First-principles data

## Cd4SeTe3 [Pmm2, no. 25]
HSE06@PBE results
computed minimum direct band gap: 1.288 eV